Computed values

Q: What does r2SCAN give for PdPtAgSb (F-43m)?
A: The 450 nm reflectance is 52 %, the 550 nm reflectance is 43 %, the 633 nm reflectance is 33 % and the 650 nm reflectance is 34 %.

Task: estimate the r2SCAN result for Hf₂Ni₃IrSi₄ (P4̄m2, tetragonal).
Answer: 450 nm reflectance 49 %, 550 nm reflectance 48 %, 633 nm reflectance 48 % and 650 nm reflectance 48 %

Task: estimate the r2SCAN result for Zr₆AuAl (P4/mmm, tetragonal).
Answer: 450 nm reflectance 53 %, 550 nm reflectance 58 %, 633 nm reflectance 63 % and 650 nm reflectance 64 %

Q: What does r2SCAN give for Y₄CPSe₂ (P2/m, monoclinic)?
A: The 450 nm reflectance is 27 %, the 550 nm reflectance is 31 %, the 633 nm reflectance is 29 % and the 650 nm reflectance is 28 %.

Q: What does r2SCAN give for CaYCu₄Si₄ (P4/mmm, tetragonal)?
A: The 450 nm reflectance is 42 %, the 550 nm reflectance is 46 %, the 633 nm reflectance is 46 % and the 650 nm reflectance is 47 %.

Q: What does r2SCAN give for SrNi₄Ga₂ (I4/mcm, tetragonal)?
A: The 450 nm reflectance is 46 %, the 550 nm reflectance is 52 %, the 633 nm reflectance is 56 % and the 650 nm reflectance is 56 %.

Task: estimate the r2SCAN result for ErCuAl (P6̄2m, hexagonal).
Answer: 450 nm reflectance 54 %, 550 nm reflectance 54 %, 633 nm reflectance 54 % and 650 nm reflectance 55 %

Q: What does r2SCAN give for Ti₂V₂Zn (I4/mmm, tetragonal)?
A: The 450 nm reflectance is 52 %, the 550 nm reflectance is 52 %, the 633 nm reflectance is 52 % and the 650 nm reflectance is 52 %.

Task: estimate the r2SCAN+rVV10 result for Ba₂RuPtP (P4/nmm, tetragonal).
Answer: 450 nm reflectance 39 %, 550 nm reflectance 34 %, 633 nm reflectance 31 % and 650 nm reflectance 31 %

Task: estimate the r2SCAN result for Mg₅Au₃Zn (P6₃/mcm, hexagonal).
Answer: 450 nm reflectance 80 %, 550 nm reflectance 84 %, 633 nm reflectance 83 % and 650 nm reflectance 84 %

Task: estimate the r2SCAN+rVV10 result for TiMo₂Te₆ (C2/m, monoclinic).
Answer: 450 nm reflectance 43 %, 550 nm reflectance 40 %, 633 nm reflectance 38 % and 650 nm reflectance 37 %

Task: estimate the r2SCAN result for TiPd4Sn (C2/m).
Answer: 450 nm reflectance 61 %, 550 nm reflectance 55 %, 633 nm reflectance 53 % and 650 nm reflectance 53 %